compound & case & theory & remark & result \\
\hline
bare ruthenium(0001) & reaction [C6H6N]* + HfCp2Me2 → Me* + [C6H6N]Hf(C5H5)2Me* (HfCp2Me2 = bis(cyclopentadienyl)dimethylhafnium) at a full inhibitor layer of aniline (bound by aniline → C6H6N* + ½ H2; 1.9 per nm²), lateral cell area: 1.57 nm² & r²SCAN+rVV10 & not checked against measurements; from a constrained structure, not a true saddle & transition-state energy (relative to the separated reactants) -0.65 eV; activation barrier (from the adsorbed state) 0.28 eV \\
pristine TiN(100) & reaction C4H7O2* → C3H7* + CO2 at a full inhibitor layer of butanoic acid (bound by nPrCOOH → C4H7O2* + ½ H2; 5.6 per nm²), lateral cell area: 1.78 nm² & r²SCAN+rVV10 & this method missed its lab check on layers' densities and losses; a higher saddle may lie on the way & activation barrier 3.18 eV \\
NH2/NH-terminated amorphous Si3N4 (4.3 NH2/nm², 4.3 NH/nm²) & reaction [C2H3O2]* + MoCp2H2 → H* + [C2H3O2]MoH(C5H5)2 (MoCp2H2 = bis(cyclopentadienyl)dihydridomolybdenum) at a full inhibitor layer of acetic acid (bound by AcOH + NH2* → C2H3O2* + NH3; 4.3 per nm²), lateral cell area: 1.16 nm² & r²SCAN+rVV10 & not checked against measurements; its edge-sharing tetrahedra may be unusually reactive; one patch of a glass that a learned potential made; the slab has a lower form & transition-state energy (relative to the separated reactants) 2.36 eV; activation barrier (from the adsorbed state) 3.20 eV; reaction energy (from the separated reactants to the adsorbed products) 0.75 eV; reaction energy (from the separated reactants to the separated products) 1.33 eV \\
bare copper(111) & reaction [C6H6N]* + TiBr4 → Br* + [C6H6N]TiBr3 at a full inhibitor layer of aniline (bound by aniline → C6H6N* + ½ H2; 5.4 per nm²), lateral cell area: 1.48 nm² & optB88-vdW//r²SCAN+rVV10 & not checked against measurements; a lower path may exist; from a constrained structure, not a true saddle & transition-state energy (relative to the separated reactants) 5.51 eV; activation barrier (from the adsorbed state) 6.06 eV \\
amorphous HfO2 surface with an OH density of 6.7 nm⁻² & trimethylindium adsorbed on a full inhibitor layer of butanethiol (bound by BuSH + OH* → C4H9S* + H2O; 3.3 per nm²), 10 Pa gas pressure, 1.19 nm² cell & transition-state theory on HSE06-D3(BJ)//r²SCAN+rVV10 & not checked against measurements; one patch of a glass that a learned potential made; with estimated vibrations & log10 of the equilibrium fractional coverage by the intact molecule, ignoring reactions (250 °C) -5.7 \\
bare tungsten(110) & reaction [C4H12NSi]* + MoCp2H2 → H* + [C4H12NSi]MoH(C5H5)2* (MoCp2H2 = bis(cyclopentadienyl)dihydridomolybdenum) at a full inhibitor layer of bis(dimethylamino)dimethylsilane (bound by SiMe2(NMe2)2 → SiC4H12N* + C2H6N*; 1.3 per nm²), 10 Pa gas pressure, 1.48 nm² cell & transition-state theory on optB88-vdW//r²SCAN+rVV10 & not checked against measurements; from a constrained structure, not a true saddle; with estimated vibrations & log10 of the rate constant of the reaction from the adsorbed state in s⁻¹ (250 °C) -15.0 \\
amorphous SiO2 surface with an OH density of 4.1 nm⁻² & bis(ethylcyclopentadienyl)ruthenium adsorbed on a full inhibitor layer of octylphosphonic acid (bound by OctPO3H2 + OH* → PC8H18O3* + H2O; 4.1 per nm²), less one molecule per cell,, 10 Pa gas pressure, 1.45 nm² cell & transition-state theory on rev-vdW-DF2//r²SCAN+rVV10 & not checked against measurements; one patch of a glass that a learned potential made; the reference layer relaxed to a lower form; the slab has a lower form; with estimated vibrations & log10 of the equilibrium fractional coverage by the intact molecule, ignoring reactions (250 °C) -8.5 \\
amorphous MoO3 with 4.1 OH per nm² (a model of molybdenum's native oxide) & bis(ethylcyclopentadienyl)ruthenium adsorbed on a full inhibitor layer of butylphosphonic acid (bound by BuPO3H2 + OH* → PC4H10O3* + H2O; 3.4 per nm²), less one molecule per cell,, 1.46 nm² cell & transition-state theory on r²SCAN+rVV10 & not checked against measurements; may be too low, as electrons probably enter the slab's coarsely sampled conduction band; one patch of a glass that a learned potential made; the reference layer relaxed to a lower form; with estimated vibrations & Arrhenius activation energy of molecular desorption (250 °C) 0.96 eV; log10 of the prefactor of molecular desorption in s⁻¹ (250 °C) 18.2; log10 of the rate constant of molecular desorption in s⁻¹ (150 °C) 6.8; log10 of the rate constant of molecular desorption in s⁻¹ (250 °C) 9.0; log10 of the rate constant of molecular desorption in s⁻¹ (350 °C) 10.5 \\